Computed values

Calculations on the reaction GeCl2(g) + Cl* → GeCl3* (insertion in a surface bond) at a surface Si atom on Cl-passivated Si(111) (calculated in a cell of 1.15 square nanometers) with HSE06-D3(BJ)//r2SCAN+rVV10 with a CCSD(T) cluster correction (remark: not checked against measurements) yield an activation barrier (from the adsorbed state) of 1.69 eV, a transition-state energy (relative to the separated reactants) of 1.33 eV, a reverse barrier of 0.89 eV and an overall barrier (largest rise from any state to a later one) of 1.69 eV.